{"formula": "Rh2O3", "sg": "R-3c", "case": "+1% biaxial strain in the (10-10) plane", "xc": "revTPSS", "effective mass of electrons [m_0]": 2.46}
{"formula": "Bi1 S3 Sb1", "case": "two-dimensional (2D) nanosheet, +1.5% biaxial strain in its plane", "xc": "LDA", "effective mass of electrons [m_0]": 0.14}
{"formula": "Li2TaVO6", "sg": "R3", "case": "+1% uniaxial strain along [0001]", "xc": "GGA-PBE", "remark": "doubtful", "effective mass of electrons [m_0]": 2.64}
{"formula": "rhombohedral Li2 Nb1 O6 Ta1", "sg": "R3", "case": "+2.4% biaxial strain in the (0001) plane, other dimensions held", "xc": "LDA", "effective mass of electrons [m_0]": 1.24}
{"formula": "ZnInGaTe4", "sg": "C2", "case": "-3% biaxial strain in the (001) plane", "xc": "LAK", "effective mass of electrons [m_0]": 0.24}
{"formula": "orthorhombic Hf1 O8 Zr3", "sg": "Amm2", "case": "-2% biaxial strain in the (001) plane", "xc": "vdW-DF-cx", "effective mass of electrons [m_0]": 0.88}
{"formula": "tetragonal In1 Li1 Te4 Zn2", "sg": "I-42m", "case": "at 0.5 GPa", "xc": "r²SCAN", "effective mass of electrons [m_0]": 0.16}
{"formula": "S3 Se1 W2", "case": "two-dimensional (2D) nanosheet", "xc": "GGA-PBEsol", "remark": "doubtful", "effective mass of electrons [m_0]": 0.39}
{"formula": "orthorhombic As1 Ca1 I1 Mg1", "sg": "Pmm2", "xc": "GGA-PBEsol", "effective mass of electrons [m_0]": 0.20}
{"formula": "Na2La2Ti3O10", "sg": "I4/mmm", "case": "at 2 GPa", "xc": "r2SCAN+rVV10", "effective mass of electrons [m_0]": 0.62}
{"formula": "tetragonal Al2 As7 B3 Ga2", "sg": "I-4m2", "case": "at 10 GPa", "xc": "GGA-PBEsol", "effective mass of electrons [m_0]": 0.55}
{"formula": "tetragonal Cd1 S4 Sc2", "sg": "I-4", "case": "on the lattice of CdAl2S4", "xc": "WC", "effective mass of electrons [m_0]": 1.98}
{"formula": "K2SiBrI5", "sg": "I4mm", "xc": "r²SCAN", "effective mass of electrons [m_0]": 0.29}
{"formula": "orthorhombic diindium trioxide", "sg": "Pbcn", "xc": "GGA-PBE", "effective mass of electrons [m_0]": 0.12, "experimental value": "In2O3 (Ia-3): electron mass 0.3 m_e (density-of-states)"}
{"formula": "triclinic S4 Se2 Zr3", "sg": "P-1", "case": "-0.5% biaxial strain in the (001) plane", "xc": "PBE+D3(BJ)", "remark": "doubtful", "effective mass of electrons [m_0]": 0.47}
{"formula": "AuSbV2O7", "sg": "C2", "case": "+1.5% biaxial strain in the (001) plane", "xc": "GGA-PBEsol", "effective mass of electrons [m_0]": 1.86}
{"formula": "hexagonal B2 N1 P1", "sg": "P-6m2", "xc": "BLYP+D3(BJ)", "effective mass of electrons [m_0]": 0.13}
{"formula": "Y6ScInN8", "sg": "C2/m", "case": "+3% uniaxial strain along [100]", "xc": "GGA-PBEsol", "effective mass of electrons [m_0]": 0.26}
{"formula": "arsenopyrite-type RuSbS", "case": "-0.75% uniaxial strain along [010]", "xc": "GGA-PBE", "remark": "doubtful", "effective mass of electrons [m_0]": 0.62}
{"formula": "trigonal Cd3 Mg1 S6 Zn2", "sg": "P3m1", "case": "+2% biaxial strain in the (0001) plane", "xc": "GGA-PBEsol", "effective mass of electrons [m_0]": 0.14}
{"formula": "Zn2SSe", "sg": "P3m1", "case": "-3.6% biaxial strain in the (0001) plane, other dimensions held", "xc": "GGA-PBEsol", "effective mass of electrons [m_0]": 0.14}
{"formula": "orthorhombic Ca1 O6 Sr1 Ti2", "sg": "Amm2", "xc": "r2SCAN+D3(BJ)-ATM", "effective mass of electrons [m_0]": 0.67}
{"formula": "rhombohedral Al3 As2 In1 P2", "sg": "R3m", "xc": "r²SCAN", "effective mass of electrons [m_0]": 0.34}
{"formula": "GeSi2N4", "sg": "Pm", "xc": "vdW-DF-cx", "effective mass of electrons [m_0]": 0.45}
{"formula": "hexagonal Al1 Ga1 O6 Y2", "sg": "P-6m2", "xc": "mBJ", "effective mass of electrons [m_0]": 0.59}
{"formula": "rhombohedral Cd1 H6 Pt1", "sg": "R-3", "xc": "GGA-PBEsol", "effective mass of electrons [m_0]": 0.36}
{"formula": "Mo2SeTe3", "sg": "P3m1", "case": "-2.25% biaxial strain in the (0001) plane", "xc": "PBE+D2", "effective mass of electrons [m_0]": 0.41}
{"formula": "rhombohedral C5 Si4 Sn1", "sg": "R3m", "xc": "GFN1-xTB (tight binding)", "effective mass of electrons [m_0]": 0.47}
{"formula": "ScAlO3", "sg": "I4/mcm", "xc": "GGA-PBEsol", "effective mass of electrons [m_0]": 1.18}
{"formula": "trigonal Mg6 S5 Se1", "sg": "P3m1", "case": "+2% biaxial strain in the (10-10) plane", "xc": "LDA", "effective mass of electrons [m_0]": 0.22}
{"formula": "monoclinic Cd2 Mg1 O4 Zn1", "sg": "Pm", "xc": "revTPSS", "effective mass of electrons [m_0]": 0.14}
{"formula": "rhombohedral Cd3 S1 Se2", "sg": "R3", "xc": "GLLB-SC", "effective mass of electrons [m_0]": 0.12}